Computed values

[r²SCAN+rVV10] short-circuited NiAl/PbTiO₃/NiAl (001) heterostructure with Ni-terminated NiAl and with PbTiO₃ in the tetragonal P4mm phase, 16 cation planes thick, ending in TiO2 below and PbO above, CsCl-type NiAl strained to fit the film, abrupt single-domain model, polarized away from the top interface, at the interface that the polarization points toward (remark: not checked against measurements): areal number density of film O to electrode Ni contacts = 13.3 per nm², smallest interatomic separation between film-side O and electrode-side Ni = 1.93 Å, average O(film)–Ni(electrode) contact distance = 1.93 Å, areal number density of film Ti to electrode Ni contacts = 26.6 per nm², smallest interatomic separation between film-side Ti and electrode-side Ni = 2.64 Å, average Ti(film)–Ni(electrode) contact distance = 2.64 Å